PET-OMAD-S (machine-learned potential) run on rhombohedral Ta2Ru5 [R-3m] finished: bulk modulus = 272 GPa
GFN1-xTB (tight binding) run on C [Fd-3m] finished: bulk modulus = 530 GPa; vs expt.: bulk modulus = 442 GPa (cubic, 298 K)
DFT-PBEsol run on trigonal Hg4SSe3 [P3m1], on the lattice of Cd4SSe3 finished: bulk modulus = 61 GPa
DFT-r2SCAN run on tetragonal TiNiCo2 [P4/mmm], on the lattice of TiRhCo2 (remark: doubtful) finished: bulk modulus = 148 GPa
SevenNet-l3i5 (machine-learned potential) run on Na2AlBO4 [I-4] finished: bulk modulus = 100 GPa
PET-OMat-S (machine-learned potential) run on triclinic Ag3Ga2FeSeS5 [P1] finished: bulk modulus = 59 GPa
MACE-MPA-0 (machine-learned potential) run on cubic PbLa2O4 [Fd-3m] finished: bulk modulus = 71 GPa
DFT-PBEsol run on monoclinic Na2Al2SeS3 [C2] finished: bulk modulus = 34 GPa
HSE06+D3 run on TeAsI [C2/m] finished: bulk modulus = 16 GPa
rVV10 run on rhombohedral ZrTi3Te8 [R-3m] finished: bulk modulus = 29 GPa
SevenNet-l3i5 (machine-learned potential) run on orthorhombic GaIn5As3Sb3 [Pmm2] finished: bulk modulus = 42 GPa
DFT-r2SCAN run on tetragonal V8Re [I4/mmm] finished: bulk modulus = 214 GPa